| Crystal | Symmetry | Method | ΔE_f [eV/atom] |
|---|---|---|---|
| TiWCN | Pmn21 | DFT-r2SCAN | -0.7 |